Simulation summary

Sr4Zn3SF13 in P-62m, dopant pair: middle by vdW-DF-cx (remark: doubtful: it includes the strain energy of another functional's geometry) => E_int of the pair (< 0 for attraction) 0.441 eV
W4NiIr5Co6 in Pmm2, dopant pair: middle by r2SCAN+rVV10 (remark: doubtful: it includes the strain energy of another functional's geometry) => E_int of the pair (< 0 for attraction) -0.105 eV
In4Al4S7I in Cm, long dopant–dopant distance by DFT (PBEsol) (remark: doubtful) => E_int of the pair (< 0 for attraction) 0.492 eV
Ti9Sc2Al25 in Immm, dopant pair: middle by HSE12s (remark: doubtful: it includes the strain energy of another functional's geometry) => E_int of the pair (< 0 for attraction) -0.357 eV